{"compound": "thortveitite (Sc2Si2O7)", "space_group": "C2/m, no. 12", "system": "(110) slab", "method": "band alignment (HSE06, as a correction to r2SCAN)", "barrier for electrons from GaN by HSE06 [eV]": 0.89, "barrier for holes from GaN by HSE06 [eV]": 2.30, "limiting barrier from GaN by HSE06 at the most stable face [eV]": 0.89}